HfZrO4 in P21, Pd on Hf's site, an ordered alloy
functional: HSE06
shortest Pd–O bond length, q = +2: 1.92 Å
Pd off-site displacement, q = +2: 0.51 Å
shortest Pd–O bond length, q = +1: 1.94 Å
Pd off-site displacement, q = +1: 0.38 Å
shortest Pd–O bond length, q = 0: 1.96 Å
Pd off-site displacement, q = 0: 0.34 Å

α-quartz GeO2 in P3121, Pd on Ge's site
functional: r2SCAN
shortest Pd–O bond length, q = +4: 1.81 Å
Pd off-site displacement, q = +4: 1.99 Å
shortest Pd–O bond length, q = +3: 1.87 Å
Pd off-site displacement, q = +3: 1.63 Å
shortest Pd–O bond length, q = +1: 1.85 Å
Pd off-site displacement, q = +1: 0.24 Å